A (110) slab of ordered CsHg<sub>0.75</sub>Zn<sub>0.25</sub>GaTe<sub>3</sub> (space group C2/c) was studied in r²SCAN, where its surface energy per unit area equals 0.21 J/m2.
Within HSE, ordered Hf<sub>0.25</sub>Ti<sub>0.75</sub>O<sub>2</sub> (space group P2) is found to have a V/N of 10.6 Å^3/atom.
Within r²SCAN, W3MoAl4B4 (space group Amm2) is found to have a net magnetization of 0.00 μB per atom.
Within r2SCAN, intrinsic part, bands filled at 300 K, Ta4WSb3As (space group Cm) is found to have an unconventional spin Hall conductivity (r²SCAN, spin polarisation along the spin flow) of 364 ħ/e S/cm and a spin Hall conductivity (r2SCAN) of -647 ħ/e S/cm.
CrMn4Cu2Al5Si6 (space group P4mm) was studied in r2SCAN, with independent particles, where its imaginary refractive index k of the film at 365 nm equals 2.40 and its film n at 365 nm equals 3.80.
Within r²SCAN, In<sub>3</sub>S<sub>4</sub> (space group C2/m) is found to have a ΔE<sub>f</sub> of -0.70 eV/atom.
Within r2SCAN+U, VO2F (space group Cmc21) is found to have a V/N of 13.4 Å^3/atom.
Within r²SCAN, ZnGa2As2S (space group Imm2) is found to have a ΔE<sub>f</sub> of -0.58 eV/atom.
Within r²SCAN, the (201) surface of BaMgCdBiSb (space group P2/m) is found to have a surface energy per unit area of 0.34 J/m2.
Within r²SCAN, SrAcGaTiO6 (space group F-43m) is found to have a ΔE<sub>f</sub> of -3.21 eV/atom.
BeNaB<sub>3</sub>O<sub>6</sub> (space group Pna2<sub>1</sub>) was studied in r²SCAN, where its calculated density equals 2.25 g cm⁻³, its formation energy ΔE<sub>cp</sub> relative to the most competing phases equals 9 meV per atom and its atomization energy per atom equals 6.31 eV/atom.
A (210) slab of Mo<sub>4</sub>SiO<sub>8</sub> (space group F-43m) was studied in r²SCAN, where its surface energy per unit area equals 1.08 J/m2.
KPOF<sub>5</sub> (space group P-1) was studied in r2SCAN+rVV10, where its net magnetization equals 0.00 μB per atom.
AlPdGe (space group Amm2) was studied in r2SCAN, for the best-conducting or the mean polarisation (remark: above a zero of ε1 at 0.90 eV that is too damped to count), where its first plasmon energy E<sub>p</sub> (best-conducting or mean polarisation) equals 16.99 eV.
Within r2SCAN+D4, antimony(III) oxide fluoride (SbOF) (space group P2<sub>1</sub>2<sub>1</sub>2<sub>1</sub>) is found to have a rigidity modulus of 11 GPa and an elastic modulus of 26 GPa.
Within linear response in r2SCAN, Nb<sub>2</sub>Zr (space group P4/nmm) is found to have an electron-phonon coupling constant of 1.80.
Within r²SCAN, the (01-12) surface of alpha-AgGaO2 (space group R-3m) is found to have an E<sub>vac</sub> − E<sub>VBM</sub> of 5.49 eV.
Within HSEsol, PtLuP (space group F-43m) is found to have a ΔE<sub>f</sub> of -1.14 eV/atom.
Within GGA-PBEsol, Ga<sub>3</sub>Fe<sub>2</sub>N<sub>5</sub> (space group I-4m2) is found to have a calculated density of 6.20 g cm⁻³, a formation energy ΔE<sub>cp</sub> relative to the most competing phases of 132 meV per atom and a D(E<sub>F</sub>) of 0.42 per eV per atom.
Within a model fitted to full electron-phonon transport (PBEsol, on bands fitted to HSE06's, with spin-orbit coupling), aluminium monotelluride (AlTe) (space group R3m) (carriers: electrons) is found to have an n-type PF_max of 22 μW/(cm K²).
stannic pyrophosphate (SnP<sub>2</sub>O<sub>7</sub>) (space group P2<sub>1</sub>/c) was studied in a calculation of effective masses (r2SCAN on HSE06's structure, without spin-orbit coupling), where its m*<sub>DOS</sub>,e equals 0.70 m0, its valence-band DOS effective mass equals 8.66 m0, its mean hole effective mass m<sub>h</sub>* equals 8.40 m0, its smallest splitting between the lowest and next conduction bands near the conduction band minimum equals 0.42 eV, its electron effective mass in the lightest direction equals 0.68 m0 and its maximum directional electron effective mass equals 0.74 m0.
Al<sub>3</sub>Ga<sub>3</sub>Zn (space group R3) was studied in GGA-PBEsol, where its bulk modulus B equals 71 GPa.
Mo<sub>2</sub>CaO<sub>4</sub> (space group Pnma) (temperature: 300) was studied in r2SCAN+U, where its Γ<sub>4ph</sub>/Γ<sub>total</sub> of heat-carrying phonons at room temperature (r2SCAN+U, BTE) equals 6.6 % and its Λ<sub>50</sub> (r2SCAN+U phonon BTE, 300 K) equals 31.5 nm.
CaSi<sub>4</sub>C<sub>3</sub>N<sub>10</sub> (space group P2) was studied in PBE0, where its calculated min. direct gap equals 5.98 eV, its calculated density equals 2.21 g cm⁻³ and its formation energy ΔE<sub>cp</sub> relative to the most competing phases equals 115 meV per atom.
K2NiO2 (space group Immm) (temperature: 300) was studied in Boltzmann equation in the hybrid HSE06, where its average κ<sub>L</sub> at room temperature (HSE06, BTE) equals 7.59 W/mK, its κ<sub>L</sub> along the lowest-κ<sub>L</sub> direction (HSE06, 300 K) equals 1.99 W/mK, its lattice thermal conductivity anisotropy κ<sub>max</sub>/κ<sub>min</sub> at room temperature (HSE06) equals 8.6, its mean fractional phonon linewidth ⟨Γ/ω⟩ at room temperature from HSE06 equals 3.0 % and its coherence fraction κ<sub>C</sub>/κ<sub>L</sub> at room temperature (HSE06, BTE) equals 3.53 %.
Within rev-vdW-DF2, TiTe<sub>5</sub> (space group Cmcm) is found to have a net magnetization of 0.00 μB per atom.
A (101) slab of NbTi<sub>5</sub>Te<sub>2</sub> (space group P-4m2) was studied in r2SCAN+rVV10, where its surface energy per unit area equals 1.59 J/m2.
AgYS<sub>2</sub> (space group P-3m1) was studied in G0W0 from r2SCAN (with r2SCAN's spin-orbit coupling added), where its calculated spin-orbit-corrected G0W0 minimum direct gap equals 2.71 eV and its calculated offset of the smallest direct gap above the band gap in G0W0 with SOC equals 0.19 eV.
cubic MoPbO<sub>3</sub> was studied in r²SCAN, where its calculated density equals 9.04 g cm⁻³, its formation energy ΔE<sub>cp</sub> relative to the most competing phases equals 109 meV per atom, its atomization energy per atom equals 5.10 eV/atom and its D(E<sub>F</sub>) equals 0.31 per eV per atom.
Within r2SCAN+U, Mn<sub>2</sub>NiHgO<sub>6</sub> (space group R-3) is found to have a formation energy ΔE<sub>cp</sub> relative to the most competing phases of 33 meV per atom.
PtNiP<sub>4</sub> (space group P2<sub>1</sub>/c) was studied in HSE, where its calculated band gap E<sub>g</sub> equals 0.27 eV.
Within vdW-DF-cx, technetium ditelluride (TcTe<sub>2</sub>) (space group C2/m) is found to have a net magnetization of 0.00 μB per atom.